DFT results

Compound; Space group; System; Method; Formation energy [eV]
GdZnAsO; P4/nmm; neutral As-on-Gd antisite, 32-atom cell, from the pure elements; PBEsol; 6.2